DFT results

r2SCAN meta-GGA run on monoclinic TiVO4 [P2_1/c], biaxially strained by -1.5% in the (001) plane, cell otherwise fixed finished: net magnetic moment = 0.17 μB/atom
PBE+D4 run on α-quartz silica [P3_221], -0.5% (0001) biaxial strain (remark: doubtful: the differences between the cells may be largely numerical noise or rounding) finished: mean electron effective mass = 0.49 m_e; vs measured: SiO2 (amorphous): electron mass 0.5 m_e (film, tunnelling effective mass, thermally grown thin oxide, Fowler-Nordheim tunnelling)
PET-OMAD-S (machine-learned potential) run on cubic LaAu [Pm-3m] finished: formation energy = -0.85 eV/atom
vdW-DF-C09 run on trigonal PbSi3 [P3m1] (remark: without LO-TO splitting) finished: highest zone-center phonon frequency = 442 cm-1
HSE06@PBE run on rhombohedral MoSeTe [R3m], biaxially strained by +2.4% in the (0001) plane, cell otherwise fixed finished: calculated smallest direct gap = 1.708 eV
GGA-PBE run on tantalum diselenide, 2D sheet finished: density of states within about 0.2 eV of the Fermi level = 0.796 states/eV per atom
GGA-PBE run on rutile molybdenum dioxide finished: largest spin moment on one atom = 1.146 μB
PBE+D3(BJ) run on 1T-platinum diselenide, -1.5% (0001) biaxial strain finished: strain normal to the (0001) plane = 2.184 %
WC run on tetragonal K2PbSnF6 [P4/mmm] (remark: doubtful: it includes the strain energy of another functional's geometry) finished: formation energy = -2.37 eV/atom
PBE+rVV10L run on tetragonal CuZn2GaS4 [I-42m], uniaxially strained by +1% along [001] finished: mean electron effective mass = 0.16 m_e
PET-OMAD-S+D3(BJ) (machine-learned potential) run on rhombohedral ScInGaAlS6 [R3], -0.5% (11-20) biaxial strain finished: energy relative to the unstrained cell = 0.444 meV/atom, mean in-plane stress, positive in tension = -0.741 GPa
PBE+D3(BJ) run on rhombohedral VSeTe [R3m] finished: net magnetic moment = 0.27 μB/atom